Crystal & Case & Method & Remark & Energy of the transition state less that on the clean surface, both relative to the gas [eV] \\
\hline
reaction Ni(PF3)4* → Ni(PF3)3* + PF3* on Al/Ni-terminated NiAl(110) precovered with 4.9 Al(CH3) per nm² & 1.64 nm² cell & RPBE//rev-vdW-DF2 & only an estimate, as no saddle converged; the clean surface's cell may differ in width & 0.59 \\